DFT results

Compound  Symmetry  System  Method  Electronic density of states near the Fermi level (within about 0.4 eV) [states/eV per atom]
zirconium tantalum carbide ZrTa₂C₃  C2/c  Hᵢ× defect, simulation box of 36 atoms  r2SCAN  0.262